Calculated properties

crystal	system	functional	Wiberg bond order from Ru to the ligand's phenolic O	lowest Ru–O(H2O) WBI	maximum Ru–OH₂ Wiberg bond index
aqueous [Ru(C6H5O)(H2O)5]²⁺	octahedral, doublet, ligand bound by 1 phenolic O; ligand, in any protonation state: phenolate	ωB97M-V/SMD//B3LYP-D4 with no outer waters	0.72	0.30	0.37